tetragonal Hf2Ag (space group I4/mmm), r2SCAN-relaxed structure by DFT-r2SCAN -> ballistic conductance per area (across the (001) plane) 0.314 ×10¹⁵ S/m², ballistic conductance per area (across the (100) plane) 0.380 ×10¹⁵ S/m², ballistic conductance per area (across the (110) plane) 0.379 ×10¹⁵ S/m², ballistic conductance per area (across the (101) plane) 0.373 ×10¹⁵ S/m², ballistic conductance per area (across the (111) plane) 0.377 ×10¹⁵ S/m²
SiH2Br2 adsorbed on Si/Ti-terminated C54-TiSi2(131) (axes a < b < c) by rev-vdW-DF2 (remark: an adsorbate has partly split; some starts fell apart, so it may be short-lived) -> zero-point energy change on adsorption -0.03 eV, net Bader charge on the adsorbate -0.99 e, work function change on adsorption (one adsorbate per 1.11 nm²) 0.20 eV, highest harmonic wavenumber of the adsorbate 2132 cm-1
monoclinic indium gallium zinc oxide (space group P2/m), Ga self-interstitial, Ga and Zn ordered in rows, charge +2, spin 1/2, about Cs symmetry, nucleus: In with 4 O at 2.07 to 2.12 Å, 2 Ga at 2.47 to 2.92 Å and 2 Zn at 2.89 Å, part of the defect and with the most spin by DD-PBE0 on HSE06 geometries (remark: this charge is never the stable one; the isotropic part lacks core polarization) -> isotropic ¹¹⁵In hyperfine coupling a 3632 MHz, axial ¹¹⁵In hyperfine coupling b (A∥ = a + 2b) 81.9 MHz
EtOH adsorbed on Si(111), with one CH3 on each top Si atom, intact molecule, surface coverage 0.87 nm^-2 by r2SCAN+rVV10 -> net Bader charge on the adsorbate 0.00 e, vacuum level shift on adsorption -0.22 eV
gas-phase reaction Zr(OtBu)4 → Zr(OH)(OtBu)3 + Me2C=CH2 by ωB97M-V//PBE0-D3(BJ) (remark: not checked against measurements) -> activation enthalpy at 298 K (one step) 251.7 kJ/mol, Gibbs energy of activation at 298 K and 1 bar (one step) 256 kJ/mol, Gibbs energy of activation at 500 K and 1 bar (one step) 259 kJ/mol, Gibbs energy of activation at 700 K and 1 bar (one step) 261 kJ/mol
electron attachment to an isolated HfH3(SH) molecule with dissociation into neutral HfH3 and the SH⁻ anion by ωB97M-V//ωB97X-D3(BJ) (remark: not checked against measurements) -> thermochemical threshold energy at 0 K 2.07 eV
bare NiAl(110) surface, Al atom (bonded to O and 2 C, and to Ni of the surface) of intact adsorbed AlMe2(OiPr), 1.08 nm⁻² coverage by r2SCAN+rVV10 -> bond length Al-O 1.86 Å, shortest bond length Al-C 1.97 Å, longest bond length Al-C 1.98 Å, bond length Al-Ni (to the surface) 2.57 Å, height above the adsorbate-free surface's top heavy atom 2.3 Å
interstitial O at the asymmetric 35.4° grain boundary (1 -4 1)/(-11 -4 5) (Σ27) in fcc Rh, site ranked 46 of 146 from the most stable by a learned potential, 1.09 solute atoms per nm² by r2SCAN + Landauer transport (remark: this method missed its lab check on pure metals' clean boundaries) -> specific resistance added to the clean boundary's 0.026 fΩ m², specific resistance 0.471 fΩ m², mean electron reflection probability (incident from the (1 -4 1) grain) 52.8 %, mean electron reflection probability (incident from the (-11 -4 5) grain) 52.4 %, Landauer conductance per area 1.116 ×10¹⁵ S/m²
homonuclear pair of neutral oxygen atoms in isolation, lowest-lying state found, measured from the free-atom dissociation limit by scalar-relativistic r2SCAN (remark: not checked against measurements; the basis may hold a barely bound electron too tightly) -> interaction energy (0.7 Å apart) 36.38 eV
C (space group Fd-3m), Cl on C's site, charge -1, spin 1, about C2v symmetry, nucleus: C with 4 C at 1.53 to 1.59 Å, 3.7 Å from the atom with the most spin, mean of 2 alike by r2SCAN on HSE06 geometries -> net spin on the atom (in its Voronoi cell) 0.013 electrons
the second transition state in the aqueous cleavage of the Si-N bond of Si(OH)3-NHSiH3 (a cluster model of silicon nitride) by water (helped by NH3), 3 further explicit waters, etchant at 1 mol/L, associative path; at this point: H transfer by B3LYP-D4/C-PCM -> Si-N distance (bond to the leaving group) 1.738 Å, magnitude of the imaginary frequency 562 cm-1
gadolinium-doped Hf0.5Zr0.5O2 in the polar Pca2_1 phase, Gd on 6.25% of cation sites with compensating V_O on 1.56% of O sites, polar-phase (001) in-plane lattice, ε∥ = 0%, this phase in its lowest-energy epitaxial orientation, single quasirandom Hf15Zr15Gd2O63 supercell by HSE06 on r2SCAN+rVV10 geometries (remark: not checked against measurements) -> energy relative to the polar Pca21 film 0.0 meV per formula unit